DFT results

- SrRuO3 in P21/m, no. 11: DFT-r2SCAN average second-order on-site IFC of Sr atoms 128 N/m, average second-order on-site IFC of Ru atoms 503 N/m, average second-order on-site IFC of O atoms 198 N/m
- monoclinic V2O3: r2SCAN+U average second-order on-site IFC of V atoms 289 N/m, average second-order on-site IFC of O atoms 213 N/m
- CuSO4·H2O in P-1: DFT-r2SCAN average second-order on-site IFC of Cu atoms 205 N/m, average second-order on-site IFC of H atoms 258 N/m, average second-order on-site IFC of S atoms 1196 N/m, average second-order on-site IFC of O atoms 408 N/m
- CdAlSbSe in R3m, no. 160: r2SCAN+rVV10 average second-order on-site IFC of Cd atoms 81 N/m, average second-order on-site IFC of Al atoms 148 N/m, average second-order on-site IFC of Sb atoms 149 N/m, average second-order on-site IFC of Se atoms 117 N/m